With PBEsol, we obtain for Mg₂Sc₂Ta [I4/mmm] an enthalpy of formation of 0.03 eV/atom.